Computed values

crystal & symmetry & theory & bulk modulus [GPa] \\
\hline
Cu2CdGeSe4 & Pmn21 & r2SCAN meta-GGA & 63 \\
InY₃N & Pm3̄m, cubic & r2SCAN meta-GGA & 92 \\
Sn₂AgCa₂ & C2/m, monoclinic & r2SCAN meta-GGA & 49 \\
FeGd₂SbO₇ & Imma, orthorhombic & r2SCAN+U & 185 \\
o-lutetium manganite & - & r2SCAN+U & 182 \\
MoPdSi & Pnma & r2SCAN meta-GGA & 227 \\
Hg₂Ge₂As₃P & C2, monoclinic & r2SCAN meta-GGA & 64 \\
NbScC₂ & R3̄m, rhombohedral & r2SCAN meta-GGA & 235 \\
Ga₃Fe₂ & P3̄m1, trigonal & DFT (PBEsol) & 123 \\
ReCd8Zn7Si16P32 & C2 & r2SCAN meta-GGA & 89 \\
Sc5TaC4 & C2 & r2SCAN meta-GGA & 128 \\
ThCoCl & R3̄m, rhombohedral & r2SCAN+rVV10 & 43 \\